DFT results

Crystal, Symmetry, Theory, Result
L21 Co₂TaAl, -, DFT-r2SCAN, nearest neighbours (Co–Al) 2.56 Å; nearest neighbours (Co–Ta) 2.56 Å
Ta₄InSiC₂, "P6̄m2, #187", DFT-r2SCAN, nearest neighbours (Ta–C) 2.18 Å; nearest neighbours (Ta–Si) 2.64 Å; nearest neighbours (Ta–In) 3.01 Å
Ti₂ZnN, "Cmcm, #63", DFT-r2SCAN, nearest neighbours (Ti–N) 2.06 Å; nearest neighbours (Zn–Zn) 2.45 Å
TlHgBr₂F, "P2₁/m, #11", r2SCAN+rVV10, nearest neighbours (Hg–F) 2.29 Å; nearest neighbours (Tl–F) 2.61 Å; nearest neighbours (Hg–Br) 2.69 Å
Pa₂Fe₂Ge₂C, "C2/m, #12", DFT-r2SCAN, nearest neighbours (Fe–C) 1.80 Å; nearest neighbours (Fe–Ge) 2.38 Å; nearest neighbours (Pa–C) 2.58 Å
Hf₄AuZn₃, "Pmm2, #25", DFT-r2SCAN, nearest neighbours (Zn–Zn) 2.55 Å; nearest neighbours (Au–Zn) 2.61 Å; nearest neighbours (Hf–Zn) 2.82 Å
C9H8N3O5SV, P21/m, r2SCAN+rVV10, nearest neighbours (C–S) 1.71 Å
Mg₂HfAu₃, "P4/mmm, #123", DFT-r2SCAN, nearest neighbours (Mg–Au) 2.83 Å; nearest neighbours (Hf–Au) 2.92 Å
Mg₅Zn₂Sn, "I4/mcm, #140", DFT-r2SCAN, nearest neighbours (Zn–Zn) 2.49 Å; nearest neighbours (Mg–Zn) 2.78 Å; nearest neighbours (Mg–Sn) 3.00 Å
CaLaCuSeS₂, "Cmcm, #63", DFT-r2SCAN, nearest neighbours (Cu–S) 2.31 Å; nearest neighbours (Cu–Se) 2.50 Å; nearest neighbours (La–S) 2.87 Å; nearest neighbours (Ca–S) 2.93 Å
Pt5AlSn, P4/mmm, DFT-r2SCAN, nearest neighbours (Pt–Al) 2.73 Å; nearest neighbours (Pt–Pt) 2.73 Å; nearest neighbours (Pt–Sn) 2.73 Å
BaCuHgF₆, "C2, #5", r2SCAN+U, nearest neighbours (Cu–F) 1.89 Å; nearest neighbours (Hg–F) 2.19 Å; nearest neighbours (Ba–F) 2.57 Å
ScZrIrPd, "F4̄3m, #216", DFT-r2SCAN, nearest neighbours (Sc–Ir) 2.84 Å; nearest neighbours (Zr–Ir) 2.84 Å; nearest neighbours (Zr–Pd) 2.84 Å
Y₅Sb₄Se, "I4/mmm, #139", r2SCAN+rVV10, nearest neighbours (Y–Se) 2.97 Å; nearest neighbours (Y–Sb) 3.00 Å
Sc₄Mg₂Zr, "Cmmm, #65", DFT-r2SCAN, nearest neighbours (Mg–Mg) 3.10 Å; nearest neighbours (Sc–Sc) 3.22 Å; nearest neighbours (Zr–Zr) 3.22 Å
Tl₂Cu₂SeS₃, "C2, #5", DFT-r2SCAN, nearest neighbours (Cu–S) 2.28 Å; nearest neighbours (Cu–Se) 2.45 Å; nearest neighbours (Tl–S) 2.60 Å
TiSnNbO6, P-31c, r2SCAN+U, nearest neighbours (Ti–O) 1.98 Å; nearest neighbours (Nb–O) 2.00 Å; nearest neighbours (Sn–O) 2.14 Å
CaPdO₃, "P2₁/m, #11", DFT-r2SCAN, nearest neighbours (Pd–O) 1.96 Å; nearest neighbours (Ca–O) 2.29 Å
TiSbPoO₆, "P312, #149", DFT-r2SCAN, nearest neighbours (Ti–O) 2.00 Å; nearest neighbours (Sb–O) 2.04 Å; nearest neighbours (Po–O) 2.29 Å
Fe3Co5, Fmmm, DFT-r2SCAN, nearest neighbours (Co–Co) 2.45 Å; nearest neighbours (Fe–Co) 2.45 Å
TbWN3, P21/m, DFT-r2SCAN, nearest neighbours (W–N) 1.79 Å; nearest neighbours (Tb–N) 2.29 Å
Cs₃SrPu₂Br₉, "P3̄m1, #164", r2SCAN+U, nearest neighbours (Pu–Br) 2.97 Å; nearest neighbours (Sr–Br) 2.98 Å; nearest neighbours (Cs–Br) 4.16 Å
La₃Co₇Zn₂, "R3̄m, #166", DFT-r2SCAN, nearest neighbours (Co–Co) 2.50 Å; nearest neighbours (Co–Zn) 2.56 Å; nearest neighbours (La–Zn) 2.93 Å; nearest neighbours (La–Co) 3.00 Å
Cs₃YPu₂Se₆, "C2/m, #12", r2SCAN+rVV10, nearest neighbours (Y–Se) 2.89 Å; nearest neighbours (Pu–Se) 2.94 Å; nearest neighbours (Cs–Se) 3.57 Å
Y₂Mn₂C₃, "C2/m, #12", DFT-r2SCAN, nearest neighbours (Mn–C) 1.87 Å; nearest neighbours (Y–C) 2.46 Å
Bi5Nb2O12, C2/m, DFT-r2SCAN, nearest neighbours (Nb–O) 1.96 Å; nearest neighbours (Bi–O) 2.27 Å
CaZr₂Zn₃, "P4/mmm, #123", DFT-r2SCAN, nearest neighbours (Zr–Zn) 2.83 Å; nearest neighbours (Ca–Zn) 3.15 Å
Cs₂CaEuBi₂, "P4̄m2, #115", r2SCAN+rVV10, nearest neighbours (Ca–Bi) 3.27 Å; nearest neighbours (Eu–Bi) 3.27 Å; nearest neighbours (Cs–Bi) 3.92 Å
Zr₃Fe₈Ge, "R3m, #160", DFT-r2SCAN, nearest neighbours (Fe–Fe) 2.47 Å; nearest neighbours (Fe–Ge) 2.84 Å; nearest neighbours (Zr–Fe) 2.84 Å
Ga₃Am(BO₃)₄, "C2, #5", DFT-r2SCAN, nearest neighbours (B–O) 1.36 Å; nearest neighbours (Ga–O) 1.91 Å; nearest neighbours (Am–O) 2.36 Å
cubic Laves phase LuAl2, Fd-3m, DFT-r2SCAN, nearest neighbours (Al–Al) 2.72 Å; nearest neighbours (Lu–Al) 3.19 Å
Sr₂Pd₂Zn₁₅, "R3̄m, #166", DFT-r2SCAN, nearest neighbours (Zn–Zn) 2.56 Å; nearest neighbours (Pd–Zn) 2.74 Å; nearest neighbours (Sr–Pd) 3.07 Å